Computed values

An O atom (bonded to 1 In, 1 Ga and 2 Zn; 3.06 Å from the defect) at an O vacancy (charge 0; the missing O was bonded to 2 In and 1 Ga; nearest metals In at 1.9 Å, In at 2.0 Å, Ga at 2.9 Å, Zn at 3.9 Å and Zn at 4.0 Å) in amorphous InGaZnO4 with a low mass density of 5.53 g cm⁻³ was studied in r2SCAN (remark: such values missed their lab check; a learned potential made the glass), where its nuclear quadrupole coupling constant C_Q of ¹⁷O equals 1.61 MHz and its quadrupolar asymmetry equals 0.83.
Within r2SCAN, Nb replacing Mo at the coherent twin interface with (112) twin plane in cubic Mo in Im-3m (remark: not checked against measurements) is found to have a ΔE_seg (site adjacent to the fault plane, nearest position, negative = segregation favored) of 0.025 eV.